DFT results

[r2SCAN+rVV10] I4/mmm WSi2(001) on Cmme Pb2OClF(010) (remark: this method failed a lab check: work of separation): ideal work of separation = 0.583 J m-2
[r2SCAN+rVV10] P63/mmc InSe(0001)/P42/nmc Zn3P2(101) interface: ideal work of separation = 0.399 J m-2, smallest cross-interface atomic separation = 2.62 Å, dipole potential step across the interface = -0.419 eV
[r2SCAN+rVV10] Ru(0001) on TaN-terminated ε-TaN-structured TaN(0001): ideal work of separation = 3.08 J m-2, work of adhesion W_ad (at most 2γ_metal) = 3.08 J m-2, contact angle = 92.8 deg, equilibrium interface separation d_eq = 2.01 Å
[r2SCAN+rVV10] I-42d CdSnP2(110)/P212121 Rb2S5(001) interface: ideal work of separation = 0.360 J m-2, smallest cross-interface atomic separation = 2.62 Å, dipole potential step across the interface = 1.38 eV
[r2SCAN+rVV10] Pm-3m FeCo(110)/Fm-3m Th(110) interface: ideal work of separation = 2.93 J m-2, smallest cross-interface atomic separation = 2.40 Å, work function of the film minus that of the substrate = 1.77 eV
[r2SCAN+rVV10] P4132 Ta3Al2C(100)/Pm-3n Nb3Ge(100) interface: ideal work of separation = 4.87 J m-2, smallest cross-interface atomic separation = 2.17 Å, work function of the film minus that of the substrate = 0.419 eV
[r2SCAN+rVV10] R3m MoS2(0001)/Fddd BaAu2P4(111) interface, lattice match 2: ideal work of separation = 0.688 J m-2, smallest cross-interface atomic separation = 2.33 Å, dipole potential step across the interface = 0.933 eV
[r2SCAN+rVV10] Fm-3m TiN(100)/P-4m2 CdZnTe2(001) [zincblende (100)] interface, lattice match 3 (remark: this method failed a lab check: work of separation): ideal work of separation = 0.576 J m-2
[r2SCAN+rVV10] P21/c Pt5Se4(001)/P4132 Mo3Al2C(110) interface: ideal work of separation = 2.57 J m-2, smallest cross-interface atomic separation = 2.45 Å, work function of the film minus that of the substrate = 1.25 eV
[r2SCAN+rVV10] Fm-3m CsF(100)/P63mc CdSe(10-10) interface: ideal work of separation = 0.390 J m-2, smallest cross-interface atomic separation = 2.19 Å, dipole potential step across the interface = -2.15 eV
[r2SCAN+rVV10] I4/mmm TiGa3(001) on Fm-3m TbN(100) (remark: this method failed a lab check: work of separation): ideal work of separation = 1.56 J m-2
[r2SCAN+rVV10] Fm-3m SrSe(100) on F-43m SiC(110), fit 2: ideal work of separation = 1.33 J m-2, smallest cross-interface atomic separation = 2.57 Å, dipole potential step across the interface = -2.17 eV
[r2SCAN+rVV10] Fddd Ag2SeO4(001)/Fd-3m Si(111) interface: ideal work of separation = 2.93 J m-2, smallest cross-interface atomic separation = 1.61 Å, dipole potential step across the interface = 0.738 eV
[r2SCAN+rVV10] Fm-3m Ni(100) on I41/amd YSi2(001): ideal work of separation = 4.16 J m-2, smallest cross-interface atomic separation = 2.14 Å, work function of the film minus that of the substrate = 0.493 eV
[r2SCAN+rVV10] I4/mcm Fe2B(211) on P4/nmm CuMnAs(001): ideal work of separation = 3.74 J m-2, smallest cross-interface atomic separation = 2.10 Å, work function of the film minus that of the substrate = 0.0851 eV
[r2SCAN+rVV10] Im-3m Li(110)/Pnnm PtGe2(010) interface, lattice match 4: ideal work of separation = 2.19 J m-2, smallest cross-interface atomic separation = 2.46 Å, work function of the film minus that of the substrate = -1.46 eV
[r2SCAN+rVV10] P63/mmc CaIn2P2(0001) on P-3m1 MgI2(0001): ideal work of separation = 0.411 J m-2, smallest cross-interface atomic separation = 3.72 Å, dipole potential step across the interface = 0.494 eV
[r2SCAN+rVV10] Fm-3m Ar(110)/F-43m BN(110) interface: ideal work of separation = 0.131 J m-2, smallest cross-interface atomic separation = 3.12 Å, dipole potential step across the interface = -0.285 eV
[r2SCAN+rVV10] Pm-3m NdB6(111) on Pnma PtSi(011): ideal work of separation = 1.89 J m-2, smallest cross-interface atomic separation = 1.98 Å, work function of the film minus that of the substrate = -0.876 eV
[r2SCAN+rVV10] R-3m KErTe2(11-20)/P42/mmc PtS(112) interface: ideal work of separation = 0.959 J m-2, smallest cross-interface atomic separation = 2.63 Å, dipole potential step across the interface = -1.01 eV
[r2SCAN+rVV10] P-4m2 AlGaAs2(100) [zincblende (110)] on Pbam Ca2SnO4(010), fit 3: ideal work of separation = 2.20 J m-2, smallest cross-interface atomic separation = 1.78 Å, dipole potential step across the interface = 0.107 eV
[r2SCAN+rVV10] Fm-3m Ar(110)/C2221 Y3TaO7(100) interface, lattice match 3: ideal work of separation = 0.185 J m-2, smallest cross-interface atomic separation = 3.12 Å, dipole potential step across the interface = -0.373 eV
[r2SCAN+rVV10] Pnma PdGe(011)/C2/m As2Te3(001) interface (remark: this method failed a lab check: work of separation): ideal work of separation = 0.843 J m-2
[r2SCAN+rVV10] Im-3m Ta(110) on P63/mmc NiAs(10-10): ideal work of separation = 3.47 J m-2, smallest cross-interface atomic separation = 2.55 Å, work function of the film minus that of the substrate = -0.225 eV